Simulation summary

GAM gives hexagonal NbAuAl [P-6m2, hexagonal] a heat of formation of -0.1 eV atom⁻¹.
DFT-PBEsol gives tetragonal LiCuInAlTe4 [I-4, tetragonal] a heat of formation of -0.4 eV atom⁻¹.
MACE-MPA-0 (machine-learned potential) gives Mg2Zn3S4Te [R3m] a heat of formation of -0.9 eV atom⁻¹.
SevenNet-0 (machine-learned potential) gives tetragonal BaPt2Al2 [I4/mmm, tetragonal] a heat of formation of -1.0 eV atom⁻¹.
r²SCAN+rVV10 predicts that trigonal HfNbV2N4 [P3m1, trigonal] has a heat of formation of -1.4 eV atom⁻¹.
MACE-MPA-0 (machine-learned potential) gives tetragonal NbMo5Ir2 [P-4m2, tetragonal] a heat of formation of -0.2 eV atom⁻¹.
PBEsol+D3(BJ) gives CaGaP [P4/nmm] a heat of formation of -0.7 eV atom⁻¹.
TPSS predicts that tetragonal Co2NiAl3 [P4/mmm, tetragonal] (remark: doubtful: it includes the strain energy of another functional's geometry) has a heat of formation of -0.6 eV atom⁻¹.
DFT-r2SCAN gives tetragonal CaPdRuGe2 [I-4m2, tetragonal] a heat of formation of -0.7 eV atom⁻¹.
r²SCAN+D3(BJ)-ATM predicts that HfSe2IBr [C2] has a heat of formation of -1.2 eV atom⁻¹.
DFT-PBEsol predicts that Na2Be2PAs [P-6m2] has a heat of formation of -0.4 eV atom⁻¹.
DFT-r2SCAN predicts that tetragonal LaPtBi2 [P4/nmm, tetragonal] has a heat of formation of -0.8 eV atom⁻¹.
AM05 gives tetragonal HfMoCu [P4/nmm, tetragonal] a heat of formation of -0.2 eV atom⁻¹.
DFT (LDA) gives orthorhombic Sc2GaN3 [Pmmm, orthorhombic] a heat of formation of -1.6 eV atom⁻¹.
vdW-DF2 gives trigonal HfV2S4Se2 [P-3m1, trigonal] a heat of formation of -1.1 eV atom⁻¹.
DFT-HSE06 gives AlSc3O6 [R3] (remark: doubtful: it includes the strain energy of another functional's geometry) a heat of formation of -3.5 eV atom⁻¹.
DFT-HSE06 predicts that orthorhombic CaPtPb2O6 [Cmmm, orthorhombic] has a heat of formation of -1.2 eV atom⁻¹.
PET-MAD-S 1.6+D3(BJ) (machine-learned potential) gives monoclinic NaAlP2S6 [C2, monoclinic] a heat of formation of -0.8 eV atom⁻¹.
DFT (LDA) predicts that tetragonal YNiHgGe2 [I-4m2, tetragonal] has a heat of formation of -0.4 eV atom⁻¹.
DFT-HSE06 predicts that cubic BaMg4La [F-43m, cubic] has a heat of formation of -0.1 eV atom⁻¹.
PET-OMat-S (machine-learned potential) gives Sr2CdAu [Amm2] a heat of formation of -0.5 eV atom⁻¹.
DFT-HSE06 gives trigonal V5W4 [P-3m1, trigonal] a heat of formation of -0.1 eV atom⁻¹.
r²SCAN+rVV10 gives Mg2CdPt3Zn2 [Immm] a heat of formation of -0.6 eV atom⁻¹.
DFT-HSE06 predicts that trigonal Fr6Te2SeS [P3, trigonal] has a heat of formation of -1.0 eV atom⁻¹.